Q: What does DFT-HSE06 give for CsCrSO6 [#149] (spin spiral, turn angle 120°)?
A: The max. atomic spin moment ms is 1.226 μ_B and the ΔE relative to the FM-initialised state is -3.997 meV per Cr atom.